Formula  System  Method  WF [eV]
TiNi martensite (010) surface  9.9 Å film  r²SCAN+rVV10  4.45